formula & symmetry & theory & remark & ΔHf [eV/atom] & expt. \\
\hline
BiGaO₂S & P4mm, no. 99 & RPA@r²SCAN & - & -1.41 & - \\
CoPtFe & Imm2 & GGA-PBEsol & - & -0.07 & - \\
half-Heusler HfCoBi & - & LDA & - & -0.48 & - \\
CaAuMgSi₂ & I-4m2, no. 119 & rev-vdW-DF2 & - & -0.49 & - \\
Ca₃MoO₆ & R3, no. 146 & r²SCAN & - & -2.91 & - \\
V₂MoCr & Fm-3m, no. 225 & HSE & doubtful: it includes the strain energy of another functional's geometry & 0.19 & - \\
ordered Sr₀.₅Ca₁.₅AuSb & P-4m2, no. 115 & LDA & - & -0.97 & - \\
Sn₃Si₄Ge₇ & R3m, no. 160 & LDA & - & 0.08 & - \\
NaSr2LaSe4 & P2/m & HSE & - & -2.08 & - \\
NaAlH₄ (sodium aluminium hydride) & Cmcm, no. 63 & LDA & - & -0.21 & NaAlH4 (I41/a): formation enthalpy = -0.1995 eV/atom (298 K) \\
Y4As3Sb & Cmmm & PET-OMat-S (machine-learned potential) & - & -1.44 & - \\
Sr₃ZnAl₃Si₂ & P-62m, no. 189 & MACE-MPA-0 (machine-learned potential) & - & -0.27 & - \\